non-crystalline SiOₓ of composition x = 1.5 (Si44O66 cell), reaction Si-Si + H2 → Si-H + H-Si of one molecule with one Si-Si bond, at one 2.36 Å bond picked for a low transition state and for a low product, with the attacked Si bonded to 2 O and 2 Si, and the leaving Si to 2 O and 2 Si at angles of 100°, 101° and 108° to the bond, before the molecule comes
functional: r2SCAN+rVV10
remark: the glass is a bond-switching model
Bader charge of the attacked Si: 1.43 e
Bader charge of the leaving Si: 1.66 e

single Al adatom at an A-type step on Al(111) with 50% Ag in the edge row, at every other site
functional: transition-state theory on PBEsol with r2SCAN+rVV10's prefactor
remark: the same calculation in r2SCAN+rVV10 missed its lab check on barriers; the adatom is metastable, as it's lower once it enters or rearranges the surface; the added element's arrangement is assumed; only a scale, as the barrier is under 3 kT
rate per path of hopping on the terrace (25 °C): 6.8e+11 s⁻¹
rate per path of hopping on the terrace (100 °C): 9e+11 s⁻¹
rate per path of hopping on the terrace (250 °C): 1.3e+12 s⁻¹
rate per path of hopping on the terrace (400 °C): 1.5e+12 s⁻¹

GaAs (F-43m), ordered alloy with Ge on 1 of 8 Ga sites, F-43m Ga7GeAs8 cell, zero net charge, (111)[11-2] shear deformation with all other strains free to relax
functional: DFT (PBEsol)
true shear stress (at 38.5% shear strain): 3.94 GPa

otherwise clean Si0.5Ge0.5(001)(2×1) of an unrelaxed epilayer lattice-locked to silicon, −2.0% biaxial strain, reaction Ge2H5* → GeH2* + GeH3* (decomposition of an adsorbed fragment; the group's GeH3 moves to a surface Si atom that is three or more bonds from its site, and its Ge atom bonds to a surface Ge atom that is two bonds from its site) at the two atoms of one dimer (Si-Ge2H5 and Si-H), in-plane supercell area 2.36 nm²
functional: rev-vdW-DF2//r2SCAN+rVV10
remark: not checked against measurements; a bare dimer is flat rather than buckled in some state; a state with two lone dangling bonds may have a lower, spin-polarized form; its electronic state is in doubt; one random arrangement of the alloy; other bonds change too; the surface rearranged as it relaxed
reaction energy: 0.39 eV

metathesis reaction Ga(CH3)3 + SiF4 → Ga(CH3)2F + SiF3CH3 in the gas phase
functional: ωB97X-D3(BJ)
reaction entropy at 298 K and 1 bar: 19.0 J/(mol K)
zero-point contribution to the reaction enthalpy: 1.8 kJ/mol

non-crystalline In2O3, In atom (bonded to 5 O; 2.73 Å from the defect) at an O vacancy holding two H (charge +2; as one H on metal and a hydroxyl; the missing O was bonded to 3 In; nearest metals In at 2.2 Å, In at 2.3 Å, In at 2.4 Å, In at 3.2 Å and In at 3.2 Å)
functional: LAK on r2SCAN geometries
remark: such values missed their lab check, which had only other elements; a learned potential made the glass
quadrupole coupling C_Q of ¹¹⁵In: -142 MHz

Co (P63/mmc), free-standing 1.19 nm thick (0001) film, 6 atomic layers, with 9.6 Cl atoms/nm² adsorbed in an ordered layer on the top face, 300 K, current along [1-100]
functional: RPBE on rescaled PBEsol geometries
remark: not checked against measurements; the adsorbed atoms are so close that they probably repel and overlap
ballistic conductance per width: 15.7 G₀/nm
ballistic conductance per cross-sectional area: 1.00 ×10¹⁵ S/m²
ratio to the bulk's ballistic conductance per area: 0.966
ratio to the bulk's conductivity (at the same constant relaxation time): 0.957
share of the ballistic conductance in the majority spin channel: 46 %

4H-SiC (P6_3mc), Ga substituting for Si adjacent to a vacant C site (Ga_{Si}–Vac_{C}), lowest-energy configuration for each charge state
functional: HSE06 hybrid DFT
remark: not checked against measurements
transition level above the valence band top at a hydrostatic volume change of -1.5% (+1/0): 2.096 eV
transition level above the valence band top at a hydrostatic volume change of +1.5% (+1/0): 2.101 eV
transition level above the valence band top at -2% biaxial strain in the (001) plane (+1/0): 1.817 eV
transition level above the valence band top at +2% biaxial strain in the (001) plane (+1/0): 2.161 eV
transition level above the valence band top at -1% strain under uniaxial stress along [100] in the most favourable orientation (+1/0): 1.980 eV
transition level above the valence band top at +1% strain under uniaxial stress along [100] in the most favourable orientation (+1/0): 2.099 eV

Ni (Fm-3m), under uniaxial tension along [111], all other stress components relaxed
functional: DFT (PBEsol)
lowest phonon frequency (over a small supercell's wavevectors without the translations, negative if imaginary, at 12.5% tensile strain): 1.36 THz

H migration along the Σ5 (210)[001] symmetric tilt grain boundary in fcc Ag
functional: DFT (PBEsol)
remark: the same calculation in r2SCAN missed its lab check
segregation energy from its most stable site in bulk Ag (negative if bound): -0.16 eV

rhombohedral LaAlO3 (R-3c), N on O's site, net spin 0 μB at charge +3 and 1 μB at charge +2, in a metastable form at charge +2
functional: r2SCAN meta-GGA
remark: it has rearranged away from the named sites; one charge is never the lowest (negative U); one vibration describes it poorly; from an extrapolated curve; such barriers missed their lab check, and real ones can be far lower
classical capture barrier from the configuration-coordinate curves (electron capture at charge +3): 0.01 eV

reaction HfCp2(NH)Cl2* → Hf(HCl)Cp2NCl* on Hf/N-terminated HfN(100)
functional: RPBE//rev-vdW-DF2
remark: this method puts whole depositions too far uphill
reaction energy (each species adsorbed separately): 2.13 eV

α-cristobalite SiO2(101) with a surface NH2 density of 4.9 nm⁻², reaction N-H* + BCl3 → N-BCl2* + HCl (first ligand exchange), A_cell = 1.63 nm²
functional: HSE06-D3(BJ)//r2SCAN+rVV10
remark: not checked against measurements; the surface is metastable, as it has a lower form
adsorption energy before reaction (negative if bound): -1.72 eV
reaction energy (from the separated reactants to the separated products): -0.65 eV
reaction energy (from the separated reactants to the separated products, at the best site found): -0.73 eV
reaction energy (from the separated reactants to the adsorbed products, before desorption): -1.23 eV
desorption energy of the gaseous product: 0.58 eV

MoO2F2* + Zn* → MoO2F* + ZnF* on Mo(110) (14.3 Zn/nm² precoverage), slab cell with a surface area of 1.12 nm²
functional: RPBE//rev-vdW-DF2
remark: the barrier may be too low, as DFT didn't follow the whole path; only an estimate, as no saddle converged
activation barrier from the separately adsorbed reactants: 0.30 eV

perovskite BaTiO3 with 4 Ba replaced by La and 4 Ti by Ga in a supercell of 8 formula units, one SQS, stress-free, space group Cc, pseudocubic axes a ≤ b ≤ c, single domain at 0 K and fixed strain
functional: r2SCAN+rVV10 with PBEsol's Born charges and ε∞
remark: this method missed its lab check
permittivity between fields of ±1 MV/cm (along b): 72.1
polarization induced by 1 MV/cm (along b, in the stiffer sense): 5.92 μC/cm²
energy density stored at 1 MV/cm (along b, in the stiffer sense): 2.79 J/cm³
polarization induced by 1 MV/cm (along b, in the softer sense): 6.67 μC/cm²
energy density stored at 1 MV/cm (along b, in the softer sense): 3.21 J/cm³

Sr-doped antipolar orthorhombic Pbca Hf0.5Zr0.5O2 with 3.12% Sr on the cation sites and 1.56% charge-compensating O vacancies on the O sites, film constrained in plane to the (001) net of the polar phase, biaxially strained by -1%, own lowest-energy orientation, alloy modeled by one Zr16Hf15SrO63 SQS
functional: r2SCAN+rVV10
effective coordination number of O: 3.4
mean bond length of O: 2.132 Å

N/W(110), adsorbate density 10.5 N nm⁻² (6/cell), lowest-energy position of the weakest-bound atom, remaining adsorbates on the surface
functional: rev-vdW-DF2
vibrational frequency of N in the fixed host (lowest of three modes): 428 cm⁻¹
vibrational frequency of N in the fixed host (middle of three modes): 535 cm⁻¹
vibrational frequency of N in the fixed host (highest of three modes): 642 cm⁻¹

monoclinic ZrO2 (P2_1/c), Ag substituting for Zr (Ag_{Zr}), spin state with total moment 0 μB for defect charge +1 and 1 μB for defect charge 0
functional: HSE06 hybrid DFT
remark: the same atoms are lower as another defect; the spin is unsure; one charge is never the lowest (negative U); one vibration describes it poorly; such values missed their lab check
effective phonon energy (charge +1, along the +1/0 configuration coordinate): 88 meV
Huang Rhys factor (charge 0, from the geometry of charge +1): 37
effective phonon energy (charge 0, along the +1/0 configuration coordinate): 30 meV

the reaction MoO2Br2* → MoOBr2* + O* on Mo/Si-terminated tetragonal MoSi2(110)
functional: harmonic transition-state theory on optB88-vdW//rev-vdW-DF2
remark: the same calculation in rev-vdW-DF2 missed its lab check on barriers; it probably has a faster way to split; no saddle, as the path falls straight to the products
log10 of the forward rate constant in s⁻¹ (200 °C): 10.5
log10 of the forward rate constant in s⁻¹ (300 °C): 10.9
log10 of the forward rate constant in s⁻¹ (400 °C): 11.2
log10 of the backward rate constant in s⁻¹ (300 °C, per site at unit coverages): 7.7
log10 of the reaction probability per collision from the gas (300 °C): 0.0

InAlP2 (P-4m2) with Si on 12.5% of the In sites (1.4×10²¹ cm⁻³), ordered alloy, periodic array of neutral dopants, at the undoped r2SCAN lattice, no spin-orbit coupling
functional: TASK on r2SCAN geometries
remark: the same calculation in HSE06 missed its lab check
optical effective mass (undoped host with as many electrons in rigid bands): 0.455 m_e
unscreened plasma energy (undoped host with as many electrons in rigid bands): 2.03 eV

RhAl (Pm-3m), Re migration by the vacancy mechanism, on Rh's site, paired with a vacancy of Rh, rich limits set by the pure elements or spontaneous vacancies, ignoring other compounds
functional: RPBE on r2SCAN geometries
remark: the same calculation in r2SCAN missed its lab check; diffusion in real samples may be far faster
activation energy of diffusion with equilibrium vacancies (Rh-rich): 5.79 eV
activation energy of diffusion with equilibrium vacancies (Al-rich): 4.21 eV

bare TiN(100), surface Ti atom (bonded to 5 N, and to O of the adsorbate; 0.1 Å below the adsorbate-free surface's top heavy atom; one of 3 alike) beside intact adsorbed Si(OEt)4, coverage 0.86 per nm²
functional: r2SCAN ΔSCF on r2SCAN+rVV10 geometries
remark: its lab check passed, but had no case like this
core-level Ti 2p3/2 binding-energy shift (relative to the substrate's own line): 0.16 eV
initial-state part of the Ti 2p3/2 shift (relative to the substrate's own line): 0.23 eV
final-state (screening) part of the Ti 2p3/2 shift (relative to the substrate's own line): -0.07 eV

a 6-atom Bi cluster on bare MgO(100), lowest form found, unreacted with the surface
functional: DFT (PBEsol)
remark: the same calculation in r2SCAN+rVV10 missed its lab check
binding energy per atom against isolated adatoms (positive if bound): 1.93 eV
energy to detach one atom as an isolated adatom: 2.47 eV
binding energy per atom against free atoms (positive if bound): 2.47 eV
energy to split into adsorbed clusters of 4 and 2 atoms: 1.23 eV
energy to split into adsorbed clusters of 3 and 3 atoms: 2.09 eV

vacancy-compensated Zn-doped Pca2₁ Hf0.5Zr0.5O2, Zn on 3.12% of cation sites and vacancies on 1.56% of O sites, (111) epitaxial film, biaxial strain of -2%, alloy modelled by one Zr16Hf15ZnO63 SQS, spatially uniform switching where the spacer layers turn polar and the polar layers turn into spacers
functional: DFT (PBEsol)
remark: the same calculation in r2SCAN+rVV10 missed its lab check; real films switch at far lower fields
intrinsic coercive field from the path's steepest slope (forward): 9.3 MV/cm
intrinsic coercive field from the path's steepest slope (backward): 5.5 MV/cm

aqueous cleavage of the B-O bond of [B(OH)F2-OSiH3]⁻ (a cluster model of borosilicate glass) by HF with H3O⁺, 3 explicit H2O added, c(etchant) = 1 mol/L, etchant parts already associated, dissociative
functional: ωB97M-V/C-PCM//B3LYP-D4
remark: this method missed its lab check
Gibbs energy barrier at 25 °C (largest rise from the reactants or any minimum reached first): 50.2 kJ/mol
log10 of the Eyring rate per bond in s⁻¹ (25 °C, 1 mol/L of preassociated etchant): 4.0

free-standing (101) slab of polar orthorhombic (Pca21) HfO2 with 8 cation layers, polar axis along c, each face with 1 extra O in peroxide form per 36 Å² surface cell
functional: PBEsol on r2SCAN+rVV10 geometries
remark: not checked against measurements; it may have no barrier to the lower form; only metastable
vacuum level at the polarization's positive face minus that at its negative face: -2.73 eV

amorphous InGaZnO4 surface with 6.9 OH groups per square nanometer, reaction O-H* + GaEt3 → O-GaEt2* + C2H6 (first ligand exchange), A_cell = 1.16 nm²
functional: RPBE//r2SCAN+rVV10
remark: r2SCAN+rVV10 missed its lab check on barriers; one patch of a glass that a learned potential made
activation barrier (from the adsorbed state): 0.48 eV
transition-state energy (relative to the separated reactants): 0.63 eV
reverse barrier (from the adsorbed products): 1.60 eV
overall barrier (largest rise from any state to a later one, desorption included): 0.63 eV

reaction Ni(dmap)2* → Ni(CH3N(CH3)CH2C(CH3)O)(dmap)* + H* on Ni/Si-terminated NiSi(111) precovered with 5.2 Cl per nm², 1.54 nm² cell, dmap: 1-dimethylamino-2-propoxide
functional: r2SCAN+rVV10//rev-vdW-DF2
remark: the same calculation in rev-vdW-DF2 missed its lab check on clean surfaces' barriers; the layer rearranges into a higher form than its reference, and a lower one may exist; the search may have missed a lower arrangement of the layer; it binds differently on the clean surface
energy of the transition state less that on the clean surface, both relative to the gas: 1.83 eV

breaking of the Ga-P bond in a cluster model of GaP, Ga(OH)2(H2O)-PH2, on reaction with HF in the aqueous phase, with 1 additional explicit H₂O, etchant 1 mol/L, path beginning with the incoming ligand binding to the metal
functional: r2SCAN-D4/SMD//B3LYP-D4
remark: this method missed its lab check; includes the metal's uptake of water; the metal may hold too few waters
Gibbs energy of the second intermediate relative to the separated reactants (with the bond whole and a new group other than water on the metal, 25 °C): -18.5 kJ/mol

ZnF2(110), reaction Zn* + 2 F* + iPrOH(g) → Zn vacancy + ZnF(OiPr)(g) + HF(g) at a top Zn atom (originally bonded to 5 F), 1.65 nm² cell
functional: rev-vdW-DF2//r2SCAN+rVV10
remark: r2SCAN+rVV10 missed its lab check on which materials etch
overall reaction energy per atom removed: 3.35 eV

a-InGaZnO (In:Ga:Zn = 4:1:1), In atom (bonded to 6 O; to 5 O without the defect; 3.70 Å from the defect) at an O vacancy (charge 0; the missing O was bonded to 4 In; nearest metals In at 1.8 Å, In at 2.1 Å, In at 2.2 Å, In at 2.8 Å and In at 3.5 Å)
functional: r2SCAN meta-GGA
remark: not checked against measurements; a learned potential made the glass; includes a lasting rearrangement of the glass; with the core hole its sign may differ
initial-state In 1s binding-energy shift (relative to its element's mean in the defect-free film): 0.40 eV
initial-state In 1s binding-energy shift (relative to the same atom without the defect): 0.11 eV

amorphous oxide of Ga and Zn in the atomic ratio 2:1, Ga atom (bonded to 4 O; 2.73 Å from the defect) at an O vacancy (charge +2; the missing O was bonded to 3 Ga; nearest metals Ga at 2.7 Å, Ga at 2.7 Å, Ga at 3.3 Å, Zn at 3.3 Å and Ga at 3.3 Å)
functional: r2SCAN meta-GGA
remark: such values missed their lab check; a learned potential made the glass
quadrupole coupling C_Q of ⁷¹Ga: 31.4 MHz
field-gradient asymmetry η: 0.65